Computed values

Within r²SCAN+D3(BJ), BaSrBi2B2S8 (Cm, #8) is found to have a mean clamped-ion dielectric constant of 5.968 and an orientationally averaged refractive index in the long-wavelength limit of 2.443.
Na2Au2Ba2Te3Se (P1, #1) was studied in PBEsol, where its mean clamped-ion dielectric constant equals 6.530 and its orientationally averaged refractive index in the long-wavelength limit equals 2.555.
Sr3Ti2SnO9 (P-3m1, #164) was studied in PBEsol+U, where its mean clamped-ion dielectric constant equals 5.142, its orientationally averaged refractive index in the long-wavelength limit equals 2.268 and its refractive index difference n_e − n_o equals -0.017.
Within EV93, NaGaGe (P6_3/mmc, #194) (remark: doubtful) is found to have a mean clamped-ion dielectric constant of 27.18 and an orientationally averaged refractive index in the long-wavelength limit of 5.214.
Within r2SCAN, Be3HgTe4 (P-43m, #215) ((110) in-plane biaxial strain of -3%) (remark: doubtful) is found to have a mean clamped-ion dielectric constant of 8.310 and an orientationally averaged refractive index in the long-wavelength limit of 2.883.
KRbLi2Te2 (P4mm, #99) was studied in r²SCAN+D4, where its mean clamped-ion dielectric constant equals 4.107, its orientationally averaged refractive index in the long-wavelength limit equals 2.027 and its refractive index difference n_e − n_o equals -0.069.
Sr3Y2O6 (I4/mmm, #139) was studied in r²SCAN+D3(BJ)-ATM, where its mean clamped-ion dielectric constant equals 3.620, its orientationally averaged refractive index in the long-wavelength limit equals 1.903 and its refractive index difference n_e − n_o equals 0.034.
HfTiRuPtSb2 (Cc, #9) (+2.4% [010] uniaxial strain) was studied in r2SCAN (remark: doubtful), where its mean clamped-ion dielectric constant equals 16.94 and its orientationally averaged refractive index in the long-wavelength limit equals 4.116.
InGa2P3 (Cmc21) (+1.2% biaxial strain in the (100) plane) was studied in PBEsol (remark: doubtful), where its mean clamped-ion dielectric constant equals 10.80 and its orientationally averaged refractive index in the long-wavelength limit equals 3.287.
SrPb2S3 (P-3m1) was studied in PBEsol (remark: doubtful), where its mean clamped-ion dielectric constant equals 9.428, its orientation-averaged phonon thermal conductivity at room temperature equals 1.626 W m⁻¹ K⁻¹, its κ_ph(300 K) perpendicular to the c axis equals 1.672 W m⁻¹ K⁻¹, its c-axis phonon thermal conductivity κ_ph at room temperature equals 1.533 W m⁻¹ K⁻¹, its isotropic average of the lattice thermal conductivity tensor at room temperature in the absence of isotopic disorder equals 1.627 W m⁻¹ K⁻¹ and its orientationally averaged refractive index in the long-wavelength limit equals 3.071.
In2AlGaSe4 (P1) was studied in r2SCAN, where its mean clamped-ion dielectric constant equals 8.420 and its orientationally averaged refractive index in the long-wavelength limit equals 2.902.
Within PBEsol, Fr2PtH2 (I4/mmm, #139) is found to have a mean clamped-ion dielectric constant of 5.809 and an orientationally averaged refractive index in the long-wavelength limit of 2.410.
Within PBEsol, In4Ga3AlP8 (P-4m2, #115) (remark: doubtful) is found to have a mean clamped-ion dielectric constant of 10.73, an orientation-averaged phonon thermal conductivity at room temperature of 35.15 W m⁻¹ K⁻¹, a κ_ph(300 K) perpendicular to the c axis of 40.55 W m⁻¹ K⁻¹, a c-axis phonon thermal conductivity κ_ph at room temperature of 24.36 W m⁻¹ K⁻¹, an isotropic average of the lattice thermal conductivity tensor at room temperature in the absence of isotopic disorder of 35.81 W m⁻¹ K⁻¹ and an orientationally averaged refractive index in the long-wavelength limit of 3.276.
Within PBEsol, Ag2AlBTe3Se (P1) (remark: doubtful) is found to have a mean clamped-ion dielectric constant of 10.06 and an orientationally averaged refractive index in the long-wavelength limit of 3.172.
BeCdZn2Te4 (R3m, #160) was studied in r²SCAN+D3(BJ)-ATM, where its mean clamped-ion dielectric constant equals 7.549 and its orientationally averaged refractive index in the long-wavelength limit equals 2.748.
BaGe2Te3 (P-3m1, #164) was studied in PBEsol (remark: doubtful), where its mean clamped-ion dielectric constant equals 20.25 and its orientationally averaged refractive index in the long-wavelength limit equals 4.500.